FrMnBr$_3$ (P6$_3$/mmc), S$_{Br}$ center, 1 out of 18 by DFT-r2SCAN (remark: not the ground state) → net spin magnetization integrated over the cell 29 μ_B, largest atomic spin magnetic moment 4.596 μ_B
YAgS$_2$ (P2$_1$2$_1$2$_1$), Zr$_{Y}$ center, x_Zr = 25% by DFT-HSE06 (remark: doubtful) → net spin magnetization integrated over the cell 0.333 μ_B, largest atomic spin magnetic moment 0.158 μ_B
LiBaBO$_3$ (P2$_1$/c), Mn$_{Li}$ center, 1 out of 4 by DFT-PBEsol → net spin magnetization integrated over the cell 4 μ_B, largest atomic spin magnetic moment 3.450 μ_B
Nb$_3$WS$_8$ (Cm), vanadium substituting for niobium (site 2 of 3), 1 out of 9 by DFT (LDA) (remark: doubtful) → net spin magnetization integrated over the cell 0.939 μ_B